Simulation summary

According to r2SCAN on r2SCAN+rVV10 geometries, a surface Ti atom (bonded to 8 Si, and to F of the adsorbate; 0.1 Å above the adsorbate-free surface's top heavy atom; one of 2 alike) beside intact adsorbed BF3 on pristine C54 TiSi$_2$(001) (θ = 0.64 nm⁻²) (remark: the thin slab distorts; the surface is metastable, as it has a lower form) has a Bader charge of Ti (ground state) of 1.34 e and a Bader charge of Ti (with the core hole, counting its charge) of 0.94 e.

According to DFT (r2SCAN), the N$_{O}$ defect in anatase titanium dioxide (charge -1, atom: Ti with 1 N at 1.92 Å and 5 O at 1.94 to 2.12 Å, 1.9 Å from the defect) has a Bader charge of Ti (ground state) of 2.25 e and a change in the Bader charge of Ti (from the perfect crystal) of -0.08 e.

At the r2SCAN on r2SCAN+rVV10 geometries level, a surface Ti atom (bonded to 5 N, and to F of the adsorbate; level with the adsorbate-free surface's top heavy atom; Ti-N 2.03 to 2.24 Å, Ti-adsorbate F 2.03 Å; one of 2 alike) beside intact adsorbed WF6 on clean TiN(100) slab (θ = 0.86 nm⁻²) shows a Bader charge of Ti (ground state) of 1.93 e and a Bader charge of Ti (with the core hole, counting its charge) of 1.55 e.